## [Ru(C2H2N3)(H2O)5]+ (solvent: water), octahedral, singlet, ligand bound by 1 ring N; ligand, in any protonation state: 1,2,4-triazole
B3LYP-D4/C-PCM with no outer waters results
distance from the Ru center to the ligand's coordinated ring nitrogen: 2.025 Å
min. Ru–water bond length: 2.139 Å
Ru–H2O bond length (max): 2.198 Å

## transition state of the gas-phase reaction Si(CH3)3(N(CH3)2) + HOSiH2OSiH2OH → Si(CH3)3(OSiH2OSiH2OH) + HN(CH3)2, singlet path; second reactant: a molecular model of a pair of neighbouring silanols; surface modeled: silica
ωB97X-D3(BJ) results
imaginary frequency magnitude: 100 cm-1
sum of Hirshfeld charges on the atoms of the first reactant: 0.40 e

## F-loss channel forming C6F5⁻ in DEA to gaseous C6F6, parent molecule: hexafluorobenzene
ωB97M-V//ωB97X-D3(BJ) results
remark: not checked against measurements
thermochemical onset at 0 K: 2.08 eV

## the aqueous cleavage of the Sn-O bond of Sn(CH3)(OH)2-OSn(OH)2CH3 (a cluster model of a tin-oxo resist) by HCl, 3 further explicit waters, etchant at 1 mol/L, its parts already together, a path on which the metal first binds the new group
ωB97M-V/SMD//B3LYP-D4 results
remark: this method missed its lab check; includes the metal's uptake of water; the metal may hold too few waters; forms with a further bridge, which can be much lower, were left out
electronic energy of the entrance-channel complex relative to the separated-reactant asymptote: -99.9 kJ mol⁻¹
TS1 electronic energy relative to infinitely separated reactants (Sn-Cl bond forming, H transferring): -64.1 kJ mol⁻¹
ΔE_elec (separated reactants → INT, bond intact, new metal-bound group other than H2O): -142.6 kJ mol⁻¹
relative electronic energy of the product complex (separated reactants set to zero): -118.5 kJ mol⁻¹

## the reaction CH3NH2* → CH2NH2* + H* on Al/Co-terminated CoAl(110)
harmonic transition-state theory on RPBE//rev-vdW-DF2 results
log10 kf(200 °C) in s⁻¹: 3.4
log10 kf(300 °C) in s⁻¹: 5.0
log10 kf(400 °C) in s⁻¹: 6.2
log10 of the reverse rate constant in s⁻¹ at 300 °C, per site at unit coverages: 5.1
common logarithm of the reaction probability per molecule striking the surface from the gas at 300 °C: -8.2

## NiSi (Pnma), Fe migration by the vacancy mechanism, on Ni's site, paired with a vacancy of Ni, axes b < a < c
optB86b-vdW on r2SCAN geometries results
remark: not checked against measurements; an upper bound; activation energies built on it missed their lab check
energy barrier for migration parallel to [010]: 2.65 eV
upper bound on the 3D migration barrier: 3.14 eV
peak energy of the highest impurity–vacancy exchange step, measured from the most strongly bound impurity–vacancy pair: 2.65 eV

## the gas-phase reaction MoOF4 + Si(OH)(NH2)3 → MoO(OSi(NH2)3)F3 + HF, second reactant: a molecular model of a silanol on nitride; surface modeled: silicon nitride
transition-state theory with Eckart tunneling on r2SCAN-D4//ωB97X-D3(BJ) results
remark: not checked against measurements
log10(k∞/cm³ molecule⁻¹ s⁻¹) at 100 °C: -14.3
log10(k∞/cm³ molecule⁻¹ s⁻¹) at 200 °C: -14.5
log10(k∞/cm³ molecule⁻¹ s⁻¹) at 300 °C: -14.7
log10(k∞/cm³ molecule⁻¹ s⁻¹) at 400 °C: -14.8

## reaction Al(acac)(CH3)* → Al(CH3)* + acac* on Ru(0001), acac: acetylacetonate
r2SCAN+rVV10//rev-vdW-DF2 results
remark: this method puts whole depositions too far uphill
reaction energy with each species adsorbed separately: 0.94 eV

## ZrO2 (Pca21), interstitial Ni
DD-RSH-CAM results
closest nickel–oxygen distance, charge state +4: 1.83 Å
closest nickel–oxygen distance, charge state +3: 1.81 Å
closest nickel–oxygen distance, charge state +2: 1.93 Å
closest nickel–oxygen distance, charge state +1: 1.94 Å
closest nickel–oxygen distance, charge state -1: 1.98 Å
closest nickel–oxygen distance, charge state -2: 1.96 Å

## Si0.5Ge0.5(100)-(2×1), with one F on each dimer atom, etch step (*Si)2GeF2 → the surface without it + GeF2(g) (GeF2 leaving; once the site has reacted with 1 F2), at a site where one Ge atom starts bonded to F at 1.72, F at 1.77, Si at 2.39, Si at 2.40 Å, 1.22 nm² cell
transition-state theory on r2SCAN+rVV10 results
remark: this method missed its lab check on barriers; one random arrangement of the alloy; the products lie above the transition state
lg(k/s⁻¹) for passage over the barrier at 25 °C: -19.8
lg(k/s⁻¹) for passage over the barrier at 250 °C: -5.4
lg(k/s⁻¹) for passage over the barrier at 600 °C: 2.3

## wurtzite-structure GaN with 8.33% of its cation sites occupied by In, (0001) film, +1% biaxial strain, one Ga44In4N48 SQS
r2SCAN+rVV10 results
remark: not checked against measurements
k_t²: 2.6 %

## the reaction CH3C(CH2)NC(CH3)NC(CH2)CH2* + O* → CH3C(CH)NC(CH3)NC(CH2)CH2* + OH* on Cu(111)
rev-vdW-DF2 results
C-H bond length in the transition state (breaking bond): 1.37 Å
hydrogen-oxygen distance in the activated complex (bond being formed): 1.31 Å
imaginary frequency of the transition state (magnitude, rigid slab): 1370 cm-1
net atomic Bader charges summed over the adsorbate in the transition state: -1.56 e
ZPE correction to Ea,fwd: -0.13 eV

## isolated neutral C–Na atom pair, Φ = V/VC, with VC the bare-nucleus Coulomb repulsion, lowest electronic state found
scalar-relativistic r2SCAN results
remark: not checked against measurements
screening function φ(0.7 Å): 0.0485
screening function φ(0.8 Å): 0.0348
screening function φ(0.9 Å): 0.0257
screening function φ(1 Å): 0.0195
screening function φ(1.1 Å): 0.0151
screening function φ(1.2 Å): 0.0117

## Hf(NEtMe)4 adsorbed on β-Si3N4(0001) with 6.0 NH2 and 6.0 NH per nm², intact molecule, surface coverage 0.67 nm^-2
r2SCAN+rVV10 results
remark: not checked against measurements
electronic adsorption energy ΔE_ads, exothermic negative: -0.90 eV

## gas-phase reaction Si(CH3)3(N(C(CH3)(NCH3))(CH3)) → Si(CH3)3(NC(CH3)(NCH3)) + CH3
ωB97M(2)//PBE0-D3(BJ) results
remark: not checked against measurements; a species has a lower, rearranged form
ΔrH(298 K): 342.6 kJ mol⁻¹

## low-density amorphous InGaZnO4 (5.24 g/cm³), Ga atom (neighbours O at 1.80, 1.86 and 1.88 Å; H at 1.65 Å; nearest metal Zn at 2.99 Å; 1.65 Å from the defect) at an O vacancy holding one H (charge +1; as H on metal; the missing O was bonded to 2 Ga and 1 Zn; nearest metals Ga at 1.7 Å, Ga at 1.8 Å, Zn at 3.4 Å, Ga at 3.9 Å and In at 3.9 Å)
HSE06 ΔSCF on r2SCAN geometries results
remark: not checked against measurements; a learned potential made the glass; without the cell's charged background, about 0.2 eV higher per unit of positive charge
ΔEB(Ga 2p) with respect to the pristine-film Ga average: 0.21 eV